formula  symmetry  case  theory  result
SrAg2TiS4  I222  -  r²SCAN  electronic contribution to the dielectric constant 8.17; ionic dielectric constant 8.75; index of refraction 2.86; birefringence Δn 0.157; below-gap reflectance 0.232; electronic polarizability 30.8 Å³ per formula unit
MnInB2O6  P-1  calculated at 300 K  r2SCAN+U  median mean free path of heat-carrying phonons 45 nm; median group velocity v_g of the heat carriers 3.5 km s⁻¹; median heat-carrier lifetime 11 ps
HoIrGe2  Immm  at 300 K  r²SCAN  50% quantile of the κ_L-weighted phonon frequency distribution 45 1/cm; 90% quantile of the κ_L-weighted phonon frequency distribution 105 1/cm
Bi2Ba2O5  P4/mmm  electrons as charge carriers  HSE06+SOC  Seebeck coefficient α for a doping density of 1e+18/cm³ at 600 K -34 μV/K; Seebeck coefficient α for a doping density of 1e+19/cm³ at 600 K -37 μV/K; Seebeck coefficient α for a doping density of 1e+20/cm³ at 600 K -65 μV/K; Seebeck coefficient α for a doping density of 1e+21/cm³ at 600 K -39 μV/K